DFT results

At the GGA-PBEsol level, Sc2GaInO6 (Cm) (remark: doubtful: it includes the strain energy of another functional's geometry) shows an enthalpy of formation of -2.6 eV per atom.